According to r2SCAN meta-GGA, the (10-10) surface of Ni5Al (P-62m) (7.4 Å thick) has a net magnetization of 0.46 Bohr magnetons per atom. According to r2SCAN+rVV10, Fe3Ni (R-3m) has a net magnetization of 2.26 Bohr magnetons per atom. According to r2SCAN meta-GGA, the (100) surface of Ni4Au3 (I4/mmm) (4.1 Å film) has a net magnetization of 0.45 Bohr magnetons per atom. At the HSE06 hybrid DFT level, a (010) film of Nb3Pd (about 9 Å thick ({110} on the underlying cubic axes), with Cr for the outermost Nb) (remark: doubtful: the run may have ended in a false, metastable or unconverged electronic or spin state) shows a net magnetization of 1.41 Bohr magnetons per atom.